Calculations on MoCp(CO)2(NO) adsorbed on Mo(321) with detailed balance with unit sticking on RPBE//rev-vdW-DF2 (remark: the same calculation in rev-vdW-DF2 missed its lab check on binding energies) yield a log10 of the desorption rate constant in s⁻¹ (200 °C) of -14.4, a log10 of the desorption rate constant in s⁻¹ (300 °C) of -8.2 and a log10 of the desorption rate constant in s⁻¹ (400 °C) of -3.9.
Calculations on C6H6/Ru(10-15) with detailed balance with unit sticking on r2SCAN+rVV10//rev-vdW-DF2 (remark: the same calculation in rev-vdW-DF2 missed its lab check on binding energies) yield a log10 of the desorption rate constant in s⁻¹ (200 °C) of -14.1, a log10 of the desorption rate constant in s⁻¹ (300 °C) of -8.8 and a log10 of the desorption rate constant in s⁻¹ (400 °C) of -5.1.
With detailed balance with unit sticking on r2SCAN+rVV10//rev-vdW-DF2, we obtain for CH3NH2 on a tetragonal MoSi2(110) surface terminated by both Mo and Si atoms (remark: the same calculation in rev-vdW-DF2 missed its lab check on binding energies) a log10 of the desorption rate constant in s⁻¹ (200 °C) of 2.4, a log10 of the desorption rate constant in s⁻¹ (300 °C) of 4.8 and a log10 of the desorption rate constant in s⁻¹ (400 °C) of 6.5.